First-principles data

Formula  Space group  Functional  Result
orthorhombic HfFeB4  Pbam  DFT (r2SCAN)  avg. Bader charge (Hf) 1.94 e; avg. Bader charge (Fe) 0.41 e; avg. Bader charge (B) -0.59 e
tetragonal Sc3Cu2  P4/mbm  DFT (r2SCAN)  avg. Bader charge (Sc) 1.26 e; avg. Bader charge (Cu) -1.89 e